Computed values

| Compound | Space group | System | Method | Remark | Result |
|---|---|---|---|---|---|
| aqueous species Y(NH3)(H2O)7³⁺ | - | SAPR coordination, 2S+1 = 1 | B3LYP-D4/C-PCM with 12 explicit outer waters | - | mean length of the Y–ammine bonds 2.485 Å; ⟨r(Y–OH2)⟩ 2.426 Å; number of hydrogen bonds donated to outer-sphere water molecules 13; number of hydrogen bonds accepted from outer-sphere water molecules 4 |
| freestanding (001)-oriented monoclinic HfO2 (P21/c) thin film with a thickness of 6 cation layers | - | HCl coverage of 1 per 26 Å² on each side | LDA on r2SCAN+rVV10 geometries | not checked against measurements | surface energy per unit area (mean of both faces, relative to the crystal and free HCl at 0 K) 0.53 J/m²; relative energy (references: bulk monoclinic P21/c and free HCl, 0 K) 145.9 meV per cation; total-energy change on adsorption per HCl added to the pristine slab (negative if stabilizing) -2.396 eV |
| hydrogen ingress at the stepped (10-15) face of ruthenium | - | from the most stable adsorbed state of H to its most stable absorbed state at depth ≤ 2.15 Å, at 1.0 atoms/nm² | r2SCAN+rVV10 on rescaled rev-vdW-DF2 geometries | - | effective barrier for the overall process, ZPE not included 1.32 eV |
| rearranged OH-bearing amorphous Al2O3 surface at an adsorbed HF coverage of 0.9 nm⁻² | - | removal of one surface atom as H2O(g), surface unit cell of 1.11 nm² | r2SCAN+rVV10 | not checked against measurements; a rebuilt layer, which a real surface needn't reach; an upper bound; one patch of a glass that a learned potential made | E_rem, lowest value among the sites found, any ligands sourced from the surface 1.26 eV |
| (111)-oriented polar orthorhombic Hf0.5Zr0.5O2 (space group Pca2_1) between short-circuited (0001)-oriented ruthenium electrodes | - | 6 cation planes thick, ordered alloy, hcp Ru strained to fit the film, abrupt single-domain model, polarization counted from cubic fluorite, with Ta in place of all the outermost cations and 1/2 O added for each outermost cation at its top interface, polarized away from the top interface | PBEsol on r2SCAN+rVV10 geometries | the same calculation in HSE06 missed its lab check | Schottky barrier for electrons ΦBn (P away from the contact) 1.01 eV; EC − EF at the interface that the polarisation points towards 1.76 eV; hole barrier height for polarization directed away from the interface 3.02 eV; p-type Schottky barrier with polarisation pointing towards the interface 2.27 eV |
| two-atom system of uncharged Ar and Ba in free space | - | lowest-lying state found, unrestricted orbitals | scalar-relativistic r2SCAN | - | number of excess majority-spin electrons at a distance of 4 Å 0.00 |
| Al(NMe2)3 adsorbed on bare C54-TiSi2(001) | - | molecular adsorption, coverage 0.64 nm⁻² | rev-vdW-DF2 | not checked against measurements; the thin slab distorts; counts from the monomer, though the vapour can be largely dimers; the surface is metastable, as it has a lower form | adsorption energy E_ads (negative = exothermic) -2.93 eV |
| Y3Pd2Si3 | Cmcm, No. 63 | r²SCAN geometry, a < b < c setting | PBEsol | - | Sharvin conductance per unit area through the (111) plane 0.266 ×10¹⁵ S/m² |
| the gas-phase dissociation AlCl3⁻ → AlCl2⁻ + Cl | - | - | ωB97M-V//ωB97X-D3(BJ) | not checked against measurements | D(0 K) 3.82 eV |
| methylated silica glass (SiCOH) with three Si atoms for every two methyl groups (simulation cell Si27C18O45H54) | - | reaction Si-CH3 + CH3OH → Si-OCH3 + CH4 of one molecule with one Si-CH3 bond, at the bond with the lowest TS energy found | rev-vdW-DF2 on r2SCAN+rVV10 geometries | barely checked against measurements; the glass is a bond-switching model; probably about 0.2 eV too low, to judge by coupled cluster on molecules | barrier height from the molecule's lowest-energy configuration adjacent to the bond 1.97 eV |
| amorphous InGaZnO4 of low density (4.75 g/cm³) | - | In atom (bonded to 5 O; 2.54 Å from the defect) at interstitial H (charge -1; as a hydroxyl; nearest metals Ga at 2.4 Å, Zn at 2.5 Å, In at 2.5 Å, Zn at 3.0 Å and In at 3.0 Å) | r²SCAN | not checked against measurements; a learned potential made the glass; it may ionize in a larger cell; metals trap two of the electrons, and in HSE06 such forms are almost never as stable as charge +1; without the cell's charged background, about 0.2 eV higher per unit of positive charge; with the core hole its sign may differ | initial-state In 1s binding energy relative to the average for indium in the defect-free film 0.21 eV; ΔEB(In 1s, initial state) with respect to the same site in the defect-free cell 0.14 eV |
| V_O near the a-SiO2/a-InGaZnO4 interface, model 2 | - | 5.5 Å from interface 2 in a-InGaZnO4, coordinated by 3 Ga and 1 In | HISS | one site in one model; shallow levels aren't counted; a lower structure may be missing | equilibrium charge state over the entire bandgap of amorphous InGaZnO4 2 e |